compound & symmetry & system & functional & remark & formation enthalpy [eV] \\
\hline
rorisite (CaFCl) & P4/nmm & neutral Cl vacancy, 48-atom cell, from the pure elements & SevenNet-l3i5 (machine-learned potential) & - & 2.9 \\
Sc$_6$IrAg$_5$ & #71 & neutral missing Ag atom (VAg) (site 2 of 3), 24-atom cell, chemical potentials of the pure elements & HSE06 & doubtful: it includes the strain energy of another functional's geometry & 1.1 \\
CaIn$_2$PbCl$_6$ & #146 & neutral In self-interstitial (In$_\text{i}$), 30-atom cell, chemical potentials of the pure elements & PET-OMat-S (machine-learned potential) & - & 1.2 \\
Mg2Al2Se3Te2 & P-3m1 & neutral Mg-on-Al antisite, 63-atom cell, from the pure elements & vdW-DF2 & doubtful: it includes the strain energy of another functional's geometry & 0.3 \\
MgYSn$_2$ & #123 & neutral missing Mg atom (VMg), 32-atom cell, chemical potentials of the pure elements & HSE06 & doubtful: it includes the strain energy of another functional's geometry & 0.7 \\
In$_2$GaTe$_2$Se & #107 & neutral missing Te atom (VTe) (next to 1 Ga and 5 In), 30-atom cell, chemical potentials of the pure elements & LDA & doubtful: it includes the strain energy of another functional's geometry & 1.5 \\
Zr$_5$C$_4$N & #71 & neutral N-on-C antisite defect (NC) (site 1 of 2), 30-atom cell, chemical potentials of the pure elements & r2SCAN & - & -2.0 \\
ordered PdGa$_{0.25}$Al$_{0.75}$ & #146 & neutral missing Ga atom (VGa), 32-atom cell, chemical potentials of the pure elements & r2SCAN+rVV10+SOC & doubtful: it includes the strain energy of another functional's geometry & 2.4 \\
Pt$_3$NiAl$_4$ & #123 & neutral missing Ni atom (VNi), 32-atom cell, chemical potentials of the pure elements & r2SCAN+rVV10 & - & 1.0 \\
Sc4SeS3 & Pm-3m & neutral Se vacancy, 32-atom cell, from the pure elements & HSE06 & doubtful: it includes the strain energy of another functional's geometry & 3.2 \\
SrMg$_6$Au$_4$ & #187 & neutral missing Mg atom (VMg) (11-fold site), 33-atom cell, chemical potentials of the pure elements & PBEsol+D3(BJ) & doubtful: it includes the strain energy of another functional's geometry & 2.0 \\
GaAl$_5$ & #164 & neutral missing Ga atom (VGa), gallium-rich, 24 atoms/cell & MACE-MPA-0 (machine-learned potential) & - & 0.4 \\
TiPdNiAl & #216 & neutral Ti-on-Ni antisite defect (TiNi), 32-atom cell, chemical potentials of the pure elements & SCAN & doubtful: it includes the strain energy of another functional's geometry & 1.0 \\
Ag$_4$GeSb$_3$Te$_8$ & #166 & neutral Ge-on-Te antisite defect (GeTe) (next to 3 Ag and 3 Sb), 32-atom cell, chemical potentials of the pure elements & r2SCAN-L & doubtful: it includes the strain energy of another functional's geometry & 1.0 \\
Pt$_5$NiGeSi$_2$ & #8 & neutral missing Pt atom (VPt) (11-fold site), 27-atom cell, chemical potentials of the pure elements & HSE06 & doubtful: it includes the strain energy of another functional's geometry & 1.0 \\
lacroixite (NaAlPO4F) & - & Al_P (q = 0) center, vs. pure elements, 48 atoms/cell & SevenNet-l3i5 (machine-learned potential) & - & 4.0 \\
Sr$_2$TiPd$_3$As$_4$ & #115 & neutral Ti-on-Pd antisite defect (TiPd) (5-fold site), 40-atom cell, chemical potentials of the pure elements & PET-OMAD-S (machine-learned potential) & - & 0.8 \\
SnBiSe & #156 & neutral B at an interstitial site (B$_\text{i}$), 24-atom cell, chemical potentials of the pure elements & rVV10 & - & 2.7 \\
Nb$_3$SnS$_6$ & #182 & neutral Nb self-interstitial (Nb$_\text{i}$), 40-atom cell, chemical potentials of the pure elements & AM05 & doubtful: it includes the strain energy of another functional's geometry & 1.0 \\
Y5Ga2Sn & Fmmm & neutral Y vacancy (14-fold site), 32-atom cell, from the pure elements & SevenNet-0 (machine-learned potential) & - & 1.3 \\
Hf$_4$BN$_3$ & #221 & neutral missing N atom (VN), 32-atom cell, chemical potentials of the pure elements & HSE06 & doubtful: it includes the strain energy of another functional's geometry & 3.6 \\
Sr$_3$PdSn$_3$Bi$_2$ & #157 & neutral Sn-on-Bi antisite defect (SnBi), 27-atom cell, chemical potentials of the pure elements & HSE06 & doubtful: it includes the strain energy of another functional's geometry & 0.3 \\
ZrCo$_3$Ni$_3$Ge$_6$ & #157 & neutral missing Co atom (VCo), 39-atom cell, chemical potentials of the pure elements & MACE-MPA-0 (machine-learned potential) & - & 0.7 \\
CsAgPSe3 & P21/c & neutral Li interstitial, 24-atom cell, from the pure elements & PET-MAD-S 1.6 (machine-learned potential) & - & -1.0 \\
Ga$_4$NP$_2$Sb & #25 & neutral missing Ga atom (VGa) (next to 2 N), 32-atom cell, chemical potentials of the pure elements & HSE06 & doubtful: it includes the strain energy of another functional's geometry & 0.4 \\
YNb$_2$Fe$_2$ & #139 & neutral missing Fe atom (VFe), 25-atom cell, chemical potentials of the pure elements & HSE06 & doubtful: it includes the strain energy of another functional's geometry & -3.3 \\
ordered In$_{0.375}$Ga$_{0.625}$As & #1 & neutral missing In atom (VIn) (site 3 of 3), 32-atom cell, chemical potentials of the pure elements & SG4 & doubtful: it includes the strain energy of another functional's geometry & 3.0 \\
Sc$_2$Ti$_2$BiSb & #107 & neutral Sb-on-Ti antisite defect (SbTi), 30-atom cell, chemical potentials of the pure elements & WC & doubtful: it includes the strain energy of another functional's geometry & 0.5 \\
aluminate sodalite Cd$_4$Al$_6$O$_{12}$S & - & neutral missing Al atom (VAl), 46-atom cell, chemical potentials of the pure elements & MACE-MPA-0 (machine-learned potential) & - & 11.3 \\
PdCr$_2$Te$_4$ & #141 & neutral Pd-on-Te antisite defect (PdTe), 28-atom cell, chemical potentials of the pure elements & PBEsol & - & 2.6 \\
Hf$_2$V$_3$Rh & #166 & neutral Rh-on-Hf antisite defect (Rh$_\text{Hf}$), 24-atom cell, chemical potentials of the pure elements & LAK & doubtful: it includes the strain energy of another functional's geometry & 0.6 \\
In4Ga4SeTe7 & Pm & neutral Se-on-Ga antisite (site 3 of 4), 32-atom cell, from the pure elements & HSE06+D3(BJ) & doubtful: it includes the strain energy of another functional's geometry & 1.9 \\